DFT-PBEsol predicts that hexagonal Ta₄NbVN₆ [P6̄, no. 174] (1 + 1 superlattice) has an E_f of -1.34 eV/atom.
DFT-r2SCAN gives NiAgCu2 [P4/mmm] a calculated bandgap of 0.00 eV.
optB88-vdW predicts that a two-dimensional structure of ZrTe₂ (two layers, parallel, Te over Zr) has a WF of 5.01 eV.
DFT-r2SCAN predicts that monoclinic HfZrTi₂N₄ [P2/m, no. 10] (2 + 2 superlattice) has a mass density of 8.122 g/cm^3, an average nearest-neighbor distance of 2.155 Å, a lattice parameter a of 5.424 Å, a b of 3.117 Å, a lattice constant c of 10.35 Å and a β angle of the conventional unit cell of 99.92 °.